Calculated properties

1. tetragonal AgIn3Sb2Te2 (P-4m2, tetragonal): r2SCAN+rVV10 magnetization M 0.00 μ_B/atom